## (2×1) phase of H-covered Si(001), band of the bend of GeH bonded to three Si (2 modes per cell) at the reacting site before the step BH3(g) + H* → BH2* + H2(g) (at a surface Ge atom next to Si), cell area 2.4 nm²
GGA-PBEsol results
remark: not checked against measurements
IR intensity per cell from the dynamic dipole normal to the surface: 0.1 km/mol

## bare α-quartz SiO2(0001), closed by siloxane bridges, band of the rock of CH3 bonded to C (mixed with the rock of CH2 bonded to C and N; the 4th highest in wavenumber of 4 such; 2 modes per cell) at the reacting site after the step Hf(NEtMe)4 → Hf(NEtMe)3* + NEtMe*, cell area 1.4 nm²
r²SCAN+rVV10 results
remark: not checked against measurements; the product may have lower forms
IR intensity per cell from the dynamic dipole normal to the surface: 2.4 km/mol